Calculations on I substituting for Cl (next to 2 Cd and 2 Sr) in SrPbCdO2Cl2 in Cm (1 in 8) with r2SCAN meta-GGA yield a substitution energy of 1.17 eV.
Calculations on Pt substituting for Zr in ZrGeO4 in I41/a (1 in 4) with r2SCAN meta-GGA yield a substitution energy of 11.71 eV.
With MACE-MPA-0+D3(BJ) (machine-learned potential), we obtain for cobalt at the copper position in stannite-type Cu₂CdSnSe₄ (on 1 of 8 sublattice sites) a substitution energy of 0.68 eV.
Calculations on platinum at the titanium position in B2 TiCo in Pm3̄m (on 1 of 16 sublattice sites) with DFT-LDA (remark: doubtful: it includes the strain energy of another functional's geometry) yield a substitution energy of -0.98 eV.
Calculations on Sc substituting for Ca (9-fold site) in Ca3Mg2Cu2As4 in P-3m1 (1 in 9) with DFT-LDA (remark: doubtful: it includes the strain energy of another functional's geometry) yield a substitution energy of 1.00 eV.
Calculations on Co substituting for Si in TaSi2 in P3212 (1 in 18) with r2SCAN meta-GGA yield a substitution energy of 1.15 eV.
With HSE06 hybrid DFT, we obtain for nickel at the cobalt position in ScCoIn₅ in P4/mmm (on 1 of 4 sublattice sites) a substitution energy of -1.02 eV.
Calculations on vanadium at the bismuth position in SrBi₂O₆ in P3̄1m (on 1 of 6 sublattice sites) with r2SCAN+rVV10 yield a substitution energy of -4.92 eV.
With r2SCAN meta-GGA, we obtain for ruthenium at the aluminum position in D03 Cu₃Al (on 1 of 8 sublattice sites) a substitution energy of 2.01 eV.
With mBEEF, we obtain for titanium at the scandium position in SrScSb in P4/nmm (on 1 of 8 sublattice sites) (remark: doubtful: it includes the strain energy of another functional's geometry) a substitution energy of -0.21 eV.
Calculations on zinc at the tungsten position (8-fold site) in W₂As₃ in C2/m (on 1 of 12 sublattice sites) with r2SCAN meta-GGA yield a substitution energy of 1.46 eV.
Calculations on copper at the ruthenium position in La₂RuNi₃Si₄ in P4̄m2 (on 1 of 4 sublattice sites) with r2SCAN meta-GGA yield a substitution energy of 1.04 eV.
With r2SCAN meta-GGA, we obtain for cobalt at the iridium position (next to 6 Ga and 7 Ir) in Ir₂Ga in P2/m (on 1 of 16 sublattice sites) a substitution energy of 0.52 eV.
Calculations on germanium at the gallium position in ZnGaNO in Pca2₁ (on 1 of 8 sublattice sites) with DFT (PBEsol) (remark: doubtful) yield a substitution energy of 1.29 eV.
With r2SCAN meta-GGA, we obtain for germanium at the silicon position in Heusler Co₂FeSi (on 1 of 8 sublattice sites) a substitution energy of 0.87 eV.
Calculations on tin at the phosphorus position (next to 4 Ga) in Ga₄Al₂N₃P₃ in P2 (on 1 of 6 sublattice sites) with DFT-LDA (remark: doubtful: it includes the strain energy of another functional's geometry) yield a substitution energy of 2.64 eV.
Calculations on Ti substituting for In in CuAu-ordered CuInS2 in P-4m2 (1 in 8) with GAM (remark: doubtful: it includes the strain energy of another functional's geometry) yield a substitution energy of -0.67 eV.
With DFT (PBEsol), we obtain for aluminum at the gallium position in Ag₂Ga₂SSe₃ in C2 (on 1 of 8 sublattice sites) a substitution energy of -0.71 eV.
Calculations on silver at the ruthenium position (14-fold site) in NbRu₂RhAl₂ in P4mm (on 1 of 8 sublattice sites) with PET-OMat-S (machine-learned potential) yield a substitution energy of 1.61 eV.
Calculations on niobium at the titanium position in ordered Hf₀.₈Ti₀.₂S₂ in P3̄m1 (on 1 of 4 sublattice sites) with SevenNet-l3i5+D3(BJ) (machine-learned potential) yield a substitution energy of 1.01 eV.
With PET-OMat-S (machine-learned potential), we obtain for cadmium at the silver position in Ag₂HgGeSe₃Te in Cm (on 1 of 8 sublattice sites) a substitution energy of -0.60 eV.
Calculations on phosphorus at the germanium position (site 1 of 2) in Si₄CGe₃ in P4̄m2 (on 1 of 12 sublattice sites) with r2SCAN meta-GGA yield a substitution energy of -0.36 eV.
With optB86b-vdW, we obtain for copper at the iridium position (site 1 of 2) in TaIr in Pmma (on 1 of 12 sublattice sites) (remark: doubtful: it includes the strain energy of another functional's geometry) a substitution energy of 1.46 eV.
Calculations on zinc at the gallium position in CdGa₂O₄ in P4̄2m (on 1 of 8 sublattice sites) with PET-OMat-S (machine-learned potential) yield a substitution energy of 2.44 eV.